DFT results

[HSE] cubic perovskite KMgH3, -1.5% uniaxial strain parallel to [111]: theoretical bandgap = 3.7 eV
[GGA-PBEsol] hexagonal InCu2Sn in P-6m2, in the AgCu2Sn lattice: resistivity–mean free path product in the basal plane = 8.092 10⁻¹⁶ Ω m², ρλ along the c-axis = 9.393 10⁻¹⁶ Ω m²
[MACE-MPA-0 (machine-learned potential)] rhombohedral CsRbO6Br2 in R3m (remark: doubtful: it relaxed to a cell whose proportions differ from the given one's by over 8%): atomic volume = 21 Å³ per atom
[GGA-PBEsol] cubic Rb2GeF6 in Fm-3m: minimum optical phonon frequency ω_min at the Γ point (imaginary modes negative) = 51.41 1/cm